crystal & case & functional & remark & ¹⁷O quadrupole coupling constant (C_Q) [MHz] \\
\hline
am-InGaZnO$_{4}$ & O atom (bonded to 1 In, 1 Ga and 2 Zn; 3.12 Å from the defect) at interstitial H (charge -1; as H on metal; nearest metals Zn at 1.6 Å, Zn at 1.8 Å, In at 2.7 Å, In at 2.7 Å and Zn at 3.2 Å) & LAK on r2SCAN geometries & such values missed their lab check; a learned potential made the glass; usually not the lowest form at this charge; includes a lasting rearrangement of the glass & -2.86 \\